## [InCl(OH)(H$_{2}$O)$_{4}$]+ in water, octahedral, spin multiplicity 1
ωB97M-V/SMD//B3LYP-D4 with no outer waters results
indium–chlorine Wiberg bond order (WBO): 0.71
bond order between indium and coordinated OH⁻ from Wiberg analysis: 0.58
lowest Wiberg index between indium and an aqua ligand: 0.25
WBI_max(In–OH₂): 0.26